DFT results

| Formula | Method | Remark | Rate per path of descending the step by a hop (25 °C) [s⁻¹] | Rate per path of descending the step by a hop (100 °C) [s⁻¹] | Rate per path of descending the step by a hop (250 °C) [s⁻¹] | Rate per path of descending the step by a hop (400 °C) [s⁻¹] |
|---|---|---|---|---|---|---|
| single Sb adatom at a type-A step edge (square microfacet) of Pt(111) | transition-state theory on r²SCAN+rVV10 with PBEsol's prefactor | this method missed its lab check on barriers; the slab's magnetism may be an artefact | 81 | 10000 | 2.5e+06 | 5.2e+07 |
| isolated Ni atom adsorbed at the B-type ledge of Pd(111) (triangular microfacet geometry) | transition-state theory on PBEsol | the same calculation in r2SCAN+rVV10 missed its lab check on barriers | 0.98 | 310 | 220000 | 8.5e+06 |